First-principles data

Compound & Symmetry & System & Method & Remark & Result & lab value \\
\hline
monoclinic ordered In0.25Ga0.75Se0.75S0.25 & Pm & - & r²SCAN+D3(BJ) & - & formation energy -0.68 eV atom⁻¹ & - \\
orthorhombic Y3Zn2Al3 & Cmcm & (010) surface, 10.5 Å film & HSEsol & - & computed electronic band gap 0.00 eV & - \\
tetragonal Ba2SrReO6 & I4/m & - & r2SCAN & - & mean atomic volume 15.7 Å^3/atom & - \\
rhombohedral Na2AgPbCl6 & R3 & sulfur incorporated on the chlorine sublattice (site 2 of 2), 1 in 24 & LDA & - & density of states within about 0.4 eV of the Fermi energy 0.312 states/eV per atom & - \\
tetragonal TaRh2 & I4_1/amd & (001) surface, 6.0 Å film & HSE06 & - & density of states within about 0.2 eV of the Fermi energy 0.299 states/eV per atom & - \\
CoC4N2H4Cl2 & - & phosphorus incorporated on the carbon sublattice in a sheet, 1 in 8 & r²SCAN+rVV10 & doubtful & EA 4.56 eV & - \\
monoclinic ferrous pyrophosphate & P2_1/c & - & r²SCAN+rVV10 & - & largest local spin magnetic moment μ_spin 3.519 μB & - \\
tetragonal UNI & P4/nmm & - & PBEsol & - & net magnetic moment μ 0.67 μ_B/atom & - \\
trigonal Ti2Mo2CN3 & P3m1 & - & PBEsol+DMFT & - & maximum long-time d-shell magnetic moment in the paramagnetic phase 0.146 μB; instantaneous d-shell moment (maximum over sites) 1.687 μB & - \\
tetragonal CaY2Zn2 & P4/mbm & (101) surface, 11.8 Å film & PBEsol & - & surface formation energy 1.02 J/m^2 & - \\
Ta2GaC MAX phase & P6_3/mmc & sodium incorporated on the tantalum sublattice, 1 in 16 & MS-PBEl & doubtful: it includes the strain energy of another functional's geometry & substitutional energy 2.72 eV & - \\
WCo2Al & P4/mmm & (110) surface, 7.6 Å film & HSE06 & doubtful: it includes the strain energy of another functional's geometry & surface formation energy 3.24 J/m^2 & - \\
chalcopyrite zinc germanium arsenide & - & titanium incorporated on the zinc sublattice, 1 in 8 & HSE06 & - & computed largest gap near E_F 0.821 eV; computed E_gap (HOMO-LUMO) 0.821 eV; total spin magnetic moment of the cell 2 μB; largest local spin magnetic moment μ_spin 1.391 μB & undoped ZnGeAs2 (chalcopyrite, I-42d): band gap = 1.15 eV (at Γ) \\
InSbSe3 & - & Pb substituting for In in a sheet, 14.3% Pb & HSEsol & doubtful & EA 5.25 eV & - \\
orthorhombic Cu2CdSiS2Se2 & Fmm2 & (110) surface, 11.1 Å film & r2SCAN & - & valence band maximum below the vacuum level 5.61 eV & - \\
high-pressure clinoenstatite (MgSiO3) & C2/c & Cr substituting for Si, 1 in 8 & HSE06 & - & substitutional energy 3.53 eV & - \\
tetragonal Fr2VOF5 & I4mm & - & PET-MAD-S 1.6 (machine-learned potential) & - & elastic modulus C44 8.77 GPa; Poisson's ratio (Voigt–Reuss–Hill average) 0.358; longitudinal wave speed c_L in a polycrystal 2.632 km s⁻¹; S-wave velocity of the polycrystalline material 1.238 km s⁻¹; Debye temperature derived from elastic moduli 151.8 K & - \\
HfSn3S4Se4 & P3m1 & neutral Hf-on-Sn antisite (site 1 of 3), 36-atom cell, from the pure elements & r²SCAN+D3(BJ) & - & defect formation energy -3.18 eV & - \\
tetragonal FeAuZn & P4/nmm & (001) surface, 9.5 Å film & HSE06 & - & net magnetic moment μ 0.99 μ_B/atom & - \\
La2Ir2Ni & C2/m & Ag substituting for Ir, 1 in 12 & PBEsol & - & substitutional energy 0.92 eV & - \\
tetragonal WSiO4 & I4_1md & - & PET-OMAD-S (machine-learned potential) & doubtful: the cell and its end members may not have kept one structure & E_mix (ref. SiO2 and WO2, both P42/mnm) 215.6 meV/atom & - \\
hexagonal MgCu2In & P6_3/mmc & neutral magnesium antisite on the indium site, 32-atom cell & LDA & - & density of states within about 0.4 eV of the Fermi energy 0.301 states/eV per atom & - \\
hexagonal TiPdGe & P6_3mc & - & r2SCAN & - & density of states within about 0.2 eV of the Fermi energy 0.364 states/eV per atom & - \\
tetragonal MgSc2In & P4/mmm & cadmium incorporated on the indium sublattice, 1 in 8 & r2SCAN & - & lattice parameter a 4.595 Å; unit-cell parameter c 4.247 Å; average distance from the dopant site to its 12 nearest neighbors 3.159 Å; per-atom volume change ΔV/V_0 -0.108 % & - \\
orthorhombic Ta2NbMo9 & Immm & - & r2SCAN & - & density 11.32 g/cm^3; mean nearest-neighbour (NN) spacing 2.752 Å; lattice parameter a 4.500 Å; b-axis length 6.368 Å; unit-cell parameter c 13.50 Å; average nearest-neighbor distance around Nb (CN = 8) 2.753 Å & - \\
orthorhombic Sc2Zn & Pnma & - & PET-OMAD-S (machine-learned potential) & - & mean atomic volume 19.9 Å^3/atom & - \\
B2 PdAl & Pm-3m & Hf substituting for Pd, 1 in 16 & r2SCAN & - & density of states within about 0.4 eV of the Fermi energy 0.404 states/eV per atom & - \\
monoclinic ordered Ge0.875Si0.125 & Pm & neutral silicon vacancy, 32-atom cell, Si-rich & optPBE-vdW & doubtful: it includes the strain energy of another functional's geometry & defect formation energy 1.78 eV & - \\
hexagonal IrNi5 & P-62m & (10-10) surface, 11.3 Å film & HSE03 & - & computed electronic band gap 0.00 eV & - \\
tetragonal magnesium gallium selenide & P-42m & - & PBEsol & - & polycrystalline shear modulus in the Voigt-Reuss-Hill approximation 19.61 GPa; Young's modulus (Voigt–Reuss–Hill average) 50.66 GPa; elastic modulus C11 62.75 GPa; elastic modulus C12 45.18 GPa; elastic modulus C13 26.82 GPa; elastic modulus C33 50.68 GPa & - \\
tetragonal Nb2VSi2 & P4/mbm & - & PET-OMat-S (machine-learned potential) & - & polycrystalline shear modulus in the Voigt-Reuss-Hill approximation 110.2 GPa; Young's modulus (Voigt–Reuss–Hill average) 276.5 GPa; elastic modulus C11 307.8 GPa; elastic modulus C12 131.0 GPa; elastic modulus C13 128.9 GPa; elastic modulus C33 295.0 GPa & - \\
monoclinic Hf2NiSi2 & C2/m & (010) surface, 3.8 Å film & SevenNet-0 (machine-learned potential) & - & surface formation energy 2.17 J/m^2 & - \\